{"compound": "clean Ru(0001)", "system": "reaction HfCp(NMe2)3 → C11H22HfN3* + H* (by C-H scission; HfCp(NMe2)3 = (cyclopentadienyl)tris(dimethylamido)hafnium) at a full inhibitor layer of butylamine (bound by BuNH2 → C4H10N* + ½ H2; 2.5 per nm²), in-plane cell area 1.57 nm²", "method": "rev-vdW-DF2//r²SCAN+rVV10", "remark": "not checked against measurements; the inhibitors move aside, over an unknown barrier", "ETS − E(separated reactants) [eV]": 0.63, "Ea from the adsorbed state [eV]": 1.36, "ΔETS, inhibited minus uninhibited surface, each at its best site [eV]": 2.96, "ΔE_rxn (separated reactants → adsorbed products) [eV]": -0.68}
{"compound": "amorphous Si₃N₄ surface with 4.3 NH₂ nm⁻² and 4.3 NH nm⁻²", "system": "reaction Ru(tmm)(CO)3 → Ru(tmm)(CO)2* + CO (Ru(tmm)(CO)3 = tricarbonyl(trimethylenemethane)ruthenium) at a full inhibitor layer of acetylacetone (enol) (bound by Hacac + NH2* → C5H7O2* + NH3; 3.4 per nm²), in-plane cell area 1.16 nm²", "method": "r²SCAN+rVV10", "remark": "not checked against measurements; from a constrained structure, not a true saddle; its edge-sharing tetrahedra may be unusually reactive; one patch of a glass that a learned potential made; the slab has a lower form", "ETS − E(separated reactants) [eV]": 5.81, "Ea from the adsorbed state [eV]": 6.30, "ΔETS, inhibited minus uninhibited surface, each at its best site [eV]": 4.89}